Calculated properties

Q: What does HSE06-D3(BJ)//r2SCAN+rVV10 give for the reaction Zr* + 4 F* + 2 CH3OH(g) → Zr vacancy + ZrF2(OCH3)2(g) + 2 HF(g) at a top Zr atom (originally bonded to 6 F) on amorphous-phase ZrF$_4$ (1.39 nm² cell) (remark: r2SCAN+rVV10 missed its lab check on which materials etch; one site of one small amorphous model)?
A: The overall reaction energy per removed atom is 3.46 eV.

Q: What does r2SCAN ΔSCF give for a nearest-neighbor $\mathrm{Ba_{Hf}}$–$\mathrm{Sn_{Hf}}$ pair in monoclinic HfO$_2$ (P2$_1$/c) (charge -2, atom: Ba with 7 O at 2.39 to 2.65 Å, part of the defect) (remark: such values missed their lab check, which had only other elements)?
A: The Ba 3d XPS chemical shift vs. Ba on the Hf site (q = -2) is 0.14 eV, the initial-state Ba 3d binding-energy shift with respect to the Ba_Hf defect with charge -2 is 0.13 eV and the final-state relaxation contribution to the Ba 3d BE shift (reference: Ba on the Hf sublattice at charge -2) is 0.01 eV.

Task: estimate the r²SCAN result for a Ga atom (bonded to 4 O at 1.84 to 1.88 Å) (the lower in coupling of 2 such) in amorphous In-Ga-Zn oxide (In:Ga:Zn = 2:3:1) (defect-free, quenched sample 7) (remark: such values missed their lab check; a learned potential made the glass).
Answer: ⁷¹Ga NMR quadrupolar coupling parameter C_Q -15.7 MHz and quadrupolar asymmetry parameter η$_Q$ 0.34

Q: What does LAK on r2SCAN geometries give for an O atom (bonded to 1 In and 2 Ga; 2.52 Å from the defect) at interstitial H (charge -1; as H on metal; nearest metals Zn at 1.8 Å, In at 2.0 Å, Zn at 2.6 Å, Ga at 2.8 Å and Ga at 2.9 Å) in In-Ga-Zn oxide (amorphous, 1:3:2 metal atomic ratio) (remark: such values missed their lab check; a learned potential made the glass; usually not the lowest form at this charge)?
A: The oxygen-17 quadrupolar coupling C_Q is 4.50 MHz.

Q: What does DD-PBE0 on HSE06 geometries give for a nearest-neighbor $\mathrm{Si_{Zr}}$–$\mathrm{Ti_{Zr}}$ pair in monoclinic ZrO$_2$ (charge +1, spin 1/2, about C1 symmetry, nucleus: O with 1 Si at 1.67 Å and 2 Zr at 2.46 to 2.64 Å, 2.14 Å from the atom with the most spin) (remark: a lower, rearranged state exists)?
A: The isotropic hyperfine parameter a for ¹⁷O is -69.9 MHz, the anisotropic ¹⁷O hyperfine coupling constant b (A∥ = a + 2b) is -66.8 MHz, the eQV_zz/h at the ¹⁷O nucleus is 6.69 MHz and the spin-up minus spin-down electron count in the atom's Voronoi cell is 0.406 electrons.

Task: estimate the harmonic transition-state theory on rev-vdW-DF2 result for the loss of one H atom from adsorbed HCHO to the Ru(0001) surface, leaving HCO* and H*, at a chlorine precoverage of 5.9 atoms per nm² (1.02 nm² cell) (remark: this method missed its lab check on clean surfaces' barriers; any barrier to entering the layer is left out).
Answer: common logarithm of the reaction probability per surface collision from the gas phase at 300 °C, layer blocking not included 0.0

Q: What does r²SCAN give for an O atom (bonded to 3 Ga at 1.86 to 2.01 Å) in amorphous In-Ga mixed oxide with a molar In-to-Ga ratio of 1:5 (defect-free, quenched sample 7) (remark: such values missed their lab check; a learned potential made the glass)?
A: The oxygen-17 quadrupolar coupling C_Q is 6.58 MHz and the quadrupolar asymmetry parameter η$_Q$ is 0.70.

Task: estimate the HSE06 on r2SCAN geometries result for an H atom (neighbours Zn at 1.57 Å (which has 3 O), In at 1.95 Å (4 O); nearest O at 2.34 and 2.54 Å) at an O vacancy with one H 3.6 Å away (charge 0; as H on metal; the missing O was bonded to 2 In and 2 Zn; the metals nearest to the vacant site are In at 1.9 Å, In at 2.2 Å, Zn at 2.3 Å, Zn at 2.5 Å and In at 3.5 Å) in In-Ga-Zn oxide (amorphous, 1:1:4 metal atomic ratio) (remark: a learned potential made the glass; it may ionize in a larger cell; this form is never the stable one in HSE06).
Answer: s-projected atomic spin population (PAW sphere) 0.001 electrons

Q: What does rev-vdW-DF2 give for the reaction Ni(EtCp)2* + H* → Ni(EtCp)* + EtCpH* on Al-terminated NiAl(100) (EtCpH: 1-ethylcyclopentadiene) (remark: this method puts whole depositions too far uphill)?
A: The ΔE$_r$ (each adsorbed species calculated separately) is -3.38 eV.

Q: What does LAK on r2SCAN geometries give for a Ga atom (bonded to 4 O; 2.87 Å from the defect) at an O vacancy (charge +2; the missing O was bonded to 3 Ga; nearest metals Ga at 2.2 Å, Ga at 2.2 Å, Ga at 2.8 Å, Ga at 2.9 Å and Ga at 3.5 Å) in amorphous In-Ga mixed oxide with a molar In-to-Ga ratio of 1:1 (remark: such values missed their lab check; a learned potential made the glass)?
A: The ⁷¹Ga NMR quadrupolar coupling parameter C_Q is 7.7 MHz.

Task: estimate the optB88-vdW//rev-vdW-DF2 result for the decomposition of adsorbed CH$_3$Br to adsorbed CH$_3$ and adsorbed Br on silicon-terminated HfSi(210) (indexed with b < c < a) (remark: the same calculation in rev-vdW-DF2 missed its lab check).
Answer: transition-state energy relative to the adsorbed reactant 0.58 eV and E$_{TS}$ relative to the gas-phase reactant -0.33 eV

Task: estimate the r²SCAN result for BeTe (F$\bar{4}$3m) (in shear on (111) along [1-10], other stresses relaxed).
Answer: true stress in shear at 1.4% strain 0.50 GPa, true stress in shear at 3.5% strain 1.25 GPa, true stress in shear at 7% strain 2.46 GPa, true stress in shear at 10.5% strain 3.57 GPa, true stress in shear at 14% strain 4.56 GPa and true stress in shear at 17.5% strain 5.41 GPa

Q: What does ωB97X-D3(BJ) give for the gas-phase proton-transfer reaction MoOCl$_3$I + HI → MoOCl$_2$I$_2$ + HCl?
A: The Δ$_r$S(298 K, 1 bar) is 3.4 J/(mol K) and the ΔZPE of reaction is 1.3 kJ/mol.

Q: What does rev-vdW-DF2 give for P substituting for Ti at the coincidence interface of C54 TiSi2(001) with two sheets of graphene (one solute atom per 0.59 nm², matched at 1:4 surface cells, rotated by 0.1°, graphene strained by -2.8% and -3.4%, with a the shortest axis and c the longest) (remark: not checked against measurements; an idealized interface, with no sites tried inside the graphene; the solute relaxes over 1 Å off that site)?
A: The E$_{seg}$ at the most stable segregation site, relative to a substitutional site in bulk TiSi$_2$ (negative if bound) is -2.92 eV.

Task: estimate the HISS result for $\mathrm{Ag_{Ti}}$ in antiferrodistortive SrTiO$_3$ (net spin 0 μB at charge +1 and 1 μB at charge 0) (remark: the same atoms are lower as another defect; one charge is never the lowest (negative U); the carrier changes its orbital on the way; depends on the cell's size; may include a distortion of the host itself; from an extrapolated curve; such barriers missed their lab check, and real ones can be far lower).
Answer: classical barrier for electron capture at charge state +1 (configuration-coordinate diagram) 0.51 eV

Task: estimate the r2SCAN-D4//ωB97X-D3(BJ) result for the gas-phase dissociative electron attachment e⁻ + Pt(C2Me2)(CO)2 → Pt(C2Me2)(CO)⁻ + CO (C2Me2: 2-butyne) (remark: not checked against measurements).
Answer: thermochemical threshold E$_{th}$(0 K) 0.71 eV

Q: What does PBE0-D3(BJ) on r2SCAN+rVV10 geometries give for the reaction Al-N + H2 → Al-H + H-N of one molecule with one Al-N bond in amorphous phase of Al$_3$O$_3$N (at one 2.04 Å bond picked for a low transition state, with the attacked Al bonded to 1 O and 3 N, and the leaving N to 4 Al at angles of 107°, 110° and 112° to the bond) (remark: not checked against measurements; a learned potential made the glass; the search is unsure in glasses with a metal)?
A: The relative energy ΔE of the reactant complex (free gas + empty glass = 0) is 0.55 eV.

Q: What does optB88-vdW on rev-vdW-DF2 geometries give for an ordered monolayer of the sulfonic acid C10H5F17O3S (R-SO3H → RSO3* + H*, R = 1H,1H,2H,2H-perfluorodecyl, H* on a surface anion) on bare wurtzite ZnO(10-10) (remark: this kind of calculation missed its lab check)?
A: The surface density that minimises the energy per adsorbed molecule (1.99, 2.39 and 2.98 compared) is 2.98 molecules/nm².

Q: What does LC-ωPBE-D3(BJ)/SMD//B3LYP-D4 give for the aqueous cleavage of the Zn-O bond of Zn(OH)(H2O)2-OIn(OH)2(H2O) (a cluster model of an oxide of In, Ga, Zn or Sn, such as IGZO or ITO) by HF with H3O⁺ (3 further explicit waters, etchant at 1 mol/L, its parts already together, a path on which the metal first binds the new group) (remark: this method missed its lab check; the change with temperature is unreliable; the metal has fewer neighbors than in many solids, so may react far more easily than its film; the metal may hold too few waters; ωB97M-V's barriers on metals are below measured ones; forms with a further bridge, which can be much lower, were left out)?
A: The log₁₀(k$_{TST}$/s⁻¹) per bond (80 °C, [preassociated etchant] = 1 M) is 8.0.

Q: What does r2SCAN+rVV10//rev-vdW-DF2 give for the reaction Si3H8* → SiH3SiH2* + SiH3* on Ni/Si-terminated NiSi(111) precovered with 1.3 iPr-amd per nm² (1.54 nm² cell, iPr-amd: N,N'-diisopropylacetamidinate) (remark: the same calculation in rev-vdW-DF2 missed its lab check on clean surfaces' barriers; the layer rearranges into a higher form than its reference, and a lower one may exist; the clean surface's cell may differ in width)?
A: The ΔE$_{TS}$ relative to the clean surface (gas-phase reference for both) is -0.07 eV.

Q: What does HSE06 ΔSCF on r2SCAN+rVV10 geometries give for an O atom (bonded to Mo, and to In of the surface; one of 2 alike) of intact adsorbed MoO2Cl2 on bare InP(110) (coverage 0.68 per nm²) (remark: its lab check passed, but had no case like this; less sure, as electrons probably drifted into a level that the hole pulls down)?
A: The O 1s core ionization energy (relative to the vacuum level of the surface with no adsorbate, calibrated using one experimental peak) is 535.80 eV.

Task: estimate the r²SCAN result for iodine diffusing interstitially in TiSi (Pnma) (at rest I takes a site of Si and pushes that atom out, at the highest saddle for diffusion in three dimensions, I next to 3 Si and 4 Ti, host Ti displaced off the lattice sites).
Answer: nearest I–Si separation 2.35 Å, nearest I–Ti separation 2.38 Å, distance from I to the nearest ideal Ti lattice site (vacant) 1.31 Å and site-to-site distance d for the I jump 1.89 Å

Task: estimate the HSE06 (relaxed in HSE06) result for O interstitial in amorphous Ga-Zn-O (Ga:Zn = 2:1) (mean over sites) (remark: a learned potential made the glass; not checked against measurements, and a related check on crystals missed; the RPA puts such levels lower in energy).
Answer: trap depth E$_c$ − E$_t$ (0/-2) 1.64 eV

Task: estimate the r²SCAN result for interstitial Si near the interface of SiO2 on Si(001) (model 3) (2.3 Å into the amorphous SiO2 from interface 1, bonded to 2 O + 2 Si at charge +2, bonded to 3 Si at charge -2, Fermi level at the VBM of Si, against Si) (remark: one site in one model; includes a wider rearrangement of the stack; the defect moves or rebonds away from this site; its depth differs with its charge; not checked against measurements).
Answer: E$_{form}$(q = +2) 2.27 eV and E$_{form}$(q = +1) 2.12 eV